r²SCAN+rVV10 run on dimerized Ge(100)-(2×1) surface saturated with one H atom per dimer atom, reaction SnCl4 → SnCl3* + Cl*, A = 1.28 nm² per cell finished: Sn-Ge distance at the transition state (a bond that the reaction forms) = 2.77 Å, Cl-Ge distance at the transition state (a bond that the reaction forms) = 3.32 Å, Sn-Cl distance at the transition state (a bond that the reaction breaks) = 2.48 Å, lower bound on the transition state's imaginary frequency = 134 cm-1
DFT (r2SCAN) run on polar orthorhombic (Pca21) HfO2, (101) film at -3% biaxial strain, single domain, axis 1 the long one and 3 along the polarization as counted from fluorite (remark: not checked against measurements) finished: piezoelectric constant d33,f of a clamped film (along its normal) = -7.41 pm/V
r²SCAN molecular dynamics run on Si(100)-(2×1), with one OH and one H on each dimer, and every OH on the same side of the row, then modified (OH replaced by F: 1.7 per nm²), recoil ejection of F from the surface, kick along the outward normal to the F atom, which has 1 F-Si bond to the surface and lies 0.66 Å below the highest atom, 1.18 nm² cell at 0 K (remark: this method missed its lab check on differences between elements' cohesive energies) finished: threshold recoil energy = 6.72 eV, ratio of the threshold recoil energy to the frozen-atom removal energy = 1.16
DD-PBE0 run on H interstitial in 4:1:1 (In:Ga:Zn) amorphous In-Ga-Zn oxide, sample #3 (174 atoms), Fermi level at the CBM, relative to ½H2 (remark: a learned potential made the glass; the activation energy is too high, to judge by measurements) finished: lowest formation energy plus long-range migration barrier (charge +1) = 0.38 eV
r²SCAN+rVV10 run on Lu/Nb co-substituted HfO2 (monoclinic, P21/c) with cation fractions of 3.12% and 3.12%, respectively, zero stress, one Hf30LuNbO64 special quasirandom structure (SQS) finished: monoclinic angle = 99.3 degrees, volume per cation site = 34.27 Å³
PBE0-D3(BJ) on r²SCAN+rVV10 geometries run on a-SiCN:H with 21 at.% H (modeled as Si46N32C26H28), one HF molecule, site of lowest insertion energy in one supercell, nearest atom of the unperturbed glass 2.47 Å from its center, tightest contact H–N 1.53 Å (remark: not checked against measurements; the glass is a bond-switching model; for the intact gas, which may also react with the glass) finished: solution energy (from the free gas, negative if bound) = -0.55 eV
DFT (r2SCAN) run on TaSi2 in P6222, Ta on Si's site finished: relaxation volume (243-site supercell) = 8.9 Å³, distance from the defect atom to the nearest Si atom = 2.65 Å, displacement of the Ta defect atom from the center of its site = 0.14 Å, Bader charge of the Ta defect atom = 0.66 e
hybrid DFT (HSE06) run on diamond (C), Ni_C defect, most favourable atomic arrangement for each defect charge finished: lowest principal value of the elastic dipole (positive if it expands the crystal) (charge +1, Fermi level at the valence band top) = 16.9 eV, middle principal value of the elastic dipole (positive if it expands the crystal) (charge +1, Fermi level at the valence band top) = 17.2 eV, highest principal value of the elastic dipole (positive if it expands the crystal) (charge +1, Fermi level at the valence band top) = 32.7 eV